| Crystal | System | Functional | Remark | Result |
|---|---|---|---|---|
| oxidative addition (OA) saddle point of the gas-phase reaction IrCl3 + NH3 → IrH(NH2)Cl3 | singlet path | ωB97X-D3(BJ) | spin-contaminated | length of the N-H bond being cleaved 1.53 Å; MBO(N–H) for the breaking bond 0.30; r(Ir–N) for the bond being formed 1.96 Å; Ir–N Mayer bond order (forming bond) 0.88; r(Ir–H) for the bond being formed 1.61 Å; Ir–H Mayer bond order (forming bond) 0.68 |
| oxidative addition (OA) saddle point of the gas-phase reaction Ni(PF3)3 + NH3 → NiH(NH2)(PF3)3 | triplet path | ωB97X-D3(BJ) | - | length of the N-H bond being cleaved 1.55 Å; MBO(N–H) for the breaking bond 0.29; r(Ni–N) for the bond being formed 2.03 Å; Ni–N Mayer bond order (forming bond) 0.50; r(Ni–H) for the bond being formed 1.67 Å; Ni–H Mayer bond order (forming bond) 0.47 |
| gas-phase oxidative addition of NH3 to IrCl(CO)3 to form IrH(NH2)Cl(CO)3 | - | ωB97X-D3(BJ) | - | r_N–H (broken bond, product geometry) 2.56 Å; N–H Mayer bond order in the product (broken bond) 0.00; product Ir-N bond length (bond formed by the reaction) 2.06 Å; Mayer's bond order for the new iridium-nitrogen bond in the reaction product 0.82; product Ir-H bond length (bond formed by the reaction) 1.59 Å; Mayer's bond order for the new iridium-hydrogen bond in the reaction product 0.79 |
| the reactant complex of the gas-phase oxidative addition CuI + NH3 → CuH(NH2)I | singlet | ωB97X-D3(BJ) | - | r_N–H (bond cleaved in the reaction) 1.02 Å; N-H Mayer bond order (bond broken by the reaction) 0.97; Cu-N bond distance (bond that forms during the reaction) 1.97 Å; Cu-N MBO (bond formed on reaction) 0.49; Cu-H bond distance (bond that forms during the reaction) 2.53 Å; Cu-H MBO (bond formed on reaction) 0.00 |
| reactant complex of the gas-phase oxidative addition Ru(chd)(CO)2 + NH3 → RuH(NH2)(chd)(CO)2 | singlet; chd: 1,3-cyclohexadiene | ωB97X-D3(BJ) | - | r_N–H (bond cleaved in the reaction) 1.01 Å; N-H Mayer bond order (bond broken by the reaction) 0.97; Ru-N bond distance (bond that forms during the reaction) 2.24 Å; Ru-N MBO (bond formed on reaction) 0.34; Ru-H bond distance (bond that forms during the reaction) 2.74 Å; Ru-H MBO (bond formed on reaction) 0.00 |
| gas-phase oxidative addition of NH3 to RhH(CO)3 to form RhH2(NH2)(CO)3 | - | ωB97X-D3(BJ) | - | r_N–H (broken bond, product geometry) 2.52 Å; N–H Mayer bond order in the product (broken bond) 0.03; product Rh-N bond length (bond formed by the reaction) 2.07 Å; Mayer's bond order for the new rhodium-nitrogen bond in the reaction product 0.86; product Rh-H bond length (bond formed by the reaction) 1.56 Å; Mayer's bond order for the new rhodium-hydrogen bond in the reaction product 0.86 |
| the gas-phase oxidative addition Ni(PF3)3 + NH3 → NiH(NH2)(PF3)3 | - | ωB97X-D3(BJ) | a species has a lower, rearranged form; a species is a high-lying triplet, not what would really form | r_N–H (broken bond, product geometry) 3.27 Å; N–H Mayer bond order in the product (broken bond) 0.00; product Ni-N bond length (bond formed by the reaction) 1.85 Å; Mayer's bond order for the new nickel-nitrogen bond in the reaction product 0.96; product Ni-H bond length (bond formed by the reaction) 1.61 Å; Mayer's bond order for the new nickel-hydrogen bond in the reaction product 0.61 |
| the gas-phase oxidative addition Rh(acac) + NH3 → RhH(acac)(NH2) | acac: acetylacetonate | ωB97X-D3(BJ) | - | r_N–H (broken bond, product geometry) 2.30 Å; N–H Mayer bond order in the product (broken bond) 0.07; product Rh-N bond length (bond formed by the reaction) 1.87 Å; Mayer's bond order for the new rhodium-nitrogen bond in the reaction product 1.13; product Rh-H bond length (bond formed by the reaction) 1.50 Å; Mayer's bond order for the new rhodium-hydrogen bond in the reaction product 0.95 |
| transition state of the gas-phase oxidative addition Rh(hfac)(CO) + NH3 → RhH(hfac)(NH2)(CO) | singlet path; hfac: hexafluoroacetylacetonate | ωB97X-D3(BJ) | - | length of the N-H bond being cleaved 1.67 Å; MBO(N–H) for the breaking bond 0.34; r(Rh–N) for the bond being formed 1.99 Å; Rh–N Mayer bond order (forming bond) 0.82; r(Rh–H) for the bond being formed 1.54 Å; Rh–H Mayer bond order (forming bond) 0.72 |
| gaseous NH2 | name: amino radical | ωB97X-D3(BJ) | - | centre-to-ligand N–H distance 1.028 Å; H–N–H angle 103 deg |
| the gas-phase abstraction SiH2Cl2 + NH2 → SiHCl2 + NH3 | - | ωB97X-D3(BJ) | - | N-H bond length in the second product (bond formed by the reaction) 1.01 Å; Mayer bond index for the N-H bond formed in the second product 1.00; Hirshfeld (stockholder) charge on the second product's N atom -0.33 e |
| reactant complex of the gas-phase oxidative addition CuCp + NH3 → CuH(NH2)Cp | singlet | ωB97X-D3(BJ) | - | r_N–H (bond cleaved in the reaction) 1.02 Å; N-H Mayer bond order (bond broken by the reaction) 0.97; Cu-N bond distance (bond that forms during the reaction) 1.98 Å; Cu-N MBO (bond formed on reaction) 0.49; Cu-H bond distance (bond that forms during the reaction) 2.53 Å; Cu-H MBO (bond formed on reaction) 0.00 |
| the gas-phase oxidative addition Rh(EtCp)(CO) + NH3 → RhH(EtCp)(NH2)(CO) | - | ωB97X-D3(BJ) | - | r_N–H (broken bond, product geometry) 2.43 Å; N–H Mayer bond order in the product (broken bond) 0.03; product Rh-N bond length (bond formed by the reaction) 2.04 Å; Mayer's bond order for the new rhodium-nitrogen bond in the reaction product 0.87; product Rh-H bond length (bond formed by the reaction) 1.54 Å; Mayer's bond order for the new rhodium-hydrogen bond in the reaction product 0.85 |
| reactant-side complex (gas-phase oxidative addition, MoCl4 + NH3 → MoH(NH2)Cl4) | triplet | ωB97X-D3(BJ) | - | r_N–H (bond cleaved in the reaction) 1.02 Å; N-H Mayer bond order (bond broken by the reaction) 0.96; Mo-N bond distance (bond that forms during the reaction) 2.27 Å; Mo-N MBO (bond formed on reaction) 0.43; Mo-H bond distance (bond that forms during the reaction) 2.79 Å; Mo-H MBO (bond formed on reaction) 0.00 |
| reactant complex of the gas-phase oxidative addition MoHCp(CO)2 + NH3 → MoH2(NH2)Cp(CO)2 | singlet | ωB97X-D3(BJ) | - | r_N–H (bond cleaved in the reaction) 1.01 Å; N-H Mayer bond order (bond broken by the reaction) 0.97; Mo-N bond distance (bond that forms during the reaction) 2.28 Å; Mo-N MBO (bond formed on reaction) 0.40; Mo-H bond distance (bond that forms during the reaction) 2.76 Å; Mo-H MBO (bond formed on reaction) 0.00 |
| gaseous NH⁺ | doublet, cation of: imidogen | ωB97X-D3(BJ) | a ground state's spin is unsure | interatomic distance d(N-H) 1.080 Å |